First-principles data

HSE12s predicts that the (110) surface of GaTaO4 (C2/m) (10.8 Å film) has an electron affinity of 2.77 eV. GGA-PBEsol gives germanium substituting for tellurium in zinc-blende BeTe (1 in 27) (remark: doubtful) a substitution energy of 3.19 eV. PBEsol+DMFT predicts that scandium substituting for titanium (next to 12 Co, 2 Ta and 2 Ti) in Co₈MoTaTi₂ (Pmm2, orthorhombic) (1 in 4) has a largest lasting moment of a d shell in the paramagnet of 0.273 μB and a largest instantaneous moment of a d shell of 1.797 μB. GGA-PBEsol predicts that Li substituting for Au in Nb3Au2 (I4/mmm) (1 in 10) has a density of states within about 0.4 eV of the Fermi level of 0.645 states/eV per atom. r²SCAN predicts that barium substituting for strontium in GaCuNiSr (R3m, rhombohedral) (1 in 8) has a lattice constant a of 4.199 Å, a lattice constant c of 15.87 Å, a mean distance from the doped site to its 14 nearest neighbours of 3.433 Å and a change in volume per atom of 1.006 %. r2SCAN+D3(BJ)-ATM gives a (110)-oriented NbZr₂HfN₄ surface (P4/mmm, tetragonal) (6.7 Å film) a work function of 2.21 eV. r2SCAN+D3(BJ) gives Sn₃SSe₅ (P31m, trigonal) a hole mass (harmonic mean over directions) of 1.078 m_e, a shear modulus (Hill average) of 20.18 GPa, a Young's modulus (Hill average) of 50.24 GPa, an elastic constant C11 of 114.6 GPa, an elastic constant C12 of 30.60 GPa and an elastic constant C13 of 12.23 GPa. HSE gives the (001) surface of Ti2NbAl9 (Immm) (11.5 Å film) a theoretical band gap of 0.00 eV. HSE06+D3 gives TiZrHf₂S₈ (Pm, monoclinic) a theoretical band gap of 1.43 eV. GGA-PBEsol predicts that a (10-10)-oriented Sn₂AuCo₃ surface (P-3m1, trigonal) (7.5 Å film) has a density of states within about 0.2 eV of the Fermi level of 1.124 states/eV per atom, a spin polarisation near the Fermi level of -57.37 % and a largest spin moment on one atom of 1.590 μB. r²SCAN predicts that a (010)-oriented Sn₃AgNi₃ surface (Cm, monoclinic) (4.1 Å film) has a theoretical band gap of 0.00 eV. revPBE0 gives MnMg₁₁B₄N₁₂ (I4/mmm, tetragonal) (middle pair) a theoretical widest gap near the Fermi level of 2.125 eV, a theoretical gap between filled and empty levels of 2.125 eV, a net spin moment of the cell of 10 μB and a largest spin moment on one atom of 4.112 μB. r²SCAN predicts that a (001)-oriented V₂SrO₆ surface (C2/c, monoclinic) (8.4 Å film) has a surface energy of 0.47 J/m². r2SCAN+SOC predicts that a (100)-oriented Ac₂SrS₂H₄ surface (I4/mmm, tetragonal) (4.2 Å film) has a surface energy of 0.73 J/m². HSE12+SOC predicts that a (100)-oriented GaIn₂Sc₂N₅ surface (C2/m, monoclinic) (18.4 Å film) (remark: doubtful: it includes the strain energy of another functional's geometry) has a surface energy of 3.13 J/m². GGA-PBEsol gives a (11-20)-oriented SnAgSc surface (P-6m2, hexagonal) (7.0 Å film) a share of 589 nm light that the free film absorbs of 14.41 % and a share of 193 nm light that the free film absorbs of 7.994 %. N12 predicts that Al substituting for B in CuHg2BSe4 (I-4) (1 in 5) has a substitution energy of -1.60 eV. GGA-PBEsol gives zirconium substituting for titanium (7-fold site) in Ti₅Se₄ (I4/m, tetragonal) (1 in 15) a density of states within about 0.4 eV of the Fermi level of 0.740 states/eV per atom. HSE gives a (110)-oriented Pd₃RuSc₄ surface (P4/mmm, tetragonal) (4.5 Å film) a work function of 3.55 eV. GGA-PBEsol gives neutral antisite germanium on the titanium sublattice (site 3 of 3) in Ti₃GeO₈ (P2, monoclinic) (24-atom cell, from the pure elements) a defect formation energy of 4.44 eV. AM05 predicts that AlAg₅ (P4/mmm, tetragonal) has a density of states within about 0.4 eV of the Fermi level of 0.278 states/eV per atom. HSE predicts that a (100)-oriented SnCu₃Pt₄ surface (I4/mmm, tetragonal) (8.0 Å film) (remark: doubtful) has a density of states within about 0.2 eV of the Fermi level of 0.302 states/eV per atom. HSE gives a (001)-oriented TaZr₄N₄ surface (I4/m, tetragonal) (4.6 Å film) (remark: doubtful: it includes the strain energy of another functional's geometry) a surface energy of 1.70 J/m². r2SCAN+D3(BJ) predicts that neutral antisite beryllium on the arsenic sublattice in BeK₄As₂ (R-3m, rhombohedral) (49-atom cell, from the pure elements) (remark: doubtful: it includes the strain energy of another functional's geometry) has a defect formation energy of 4.84 eV. HSE predicts that ZnMn₄Ta (F-43m, cubic) has a density of states within about 0.4 eV of the Fermi level of 0.477 states/eV per atom and a spin polarisation near the Fermi level of -34.32 %. r²SCAN predicts that a neutral molybdenum-site vacancy in MoWGe₂Si₂ (Amm2, orthorhombic) (36-atom cell) has a density of states within about 0.4 eV of the Fermi level of 0.146 states/eV per atom. r2SCAN+D3(BJ) predicts that a neutral sulfur-site vacancy (site 1 of 3) in Zr₂S₃Te (C2/m, monoclinic) (36-atom cell, from the pure elements) has a defect formation energy of 3.92 eV. r²SCAN predicts that a (10-10)-oriented In₃CuPt₂La₃ surface (P-62m, hexagonal) (20.0 Å film) has a work function of 2.75 eV. GGA-PBEsol predicts that a (100)-oriented PtCoW₂ surface (I4/mmm, tetragonal) (9.4 Å film) has a surface energy of 3.37 J/m². vdW-DF3-opt2 predicts that Sc₂SbS (Pmmn, orthorhombic) has a density of states within about 0.4 eV of the Fermi level of 0.505 states/eV per atom. DFT-LDA gives a neutral H interstitial in CuIrGeS4 (Imma) (28-atom cell, from the pure elements) (remark: doubtful: it includes the strain energy of another functional's geometry) a defect formation energy of 0.88 eV. GGA-PBEsol gives vanadium substituting for molybdenum in o-MAX AlMo₂TiC₂ (25% V) a density of states within about 0.4 eV of the Fermi level of 0.443 states/eV per atom.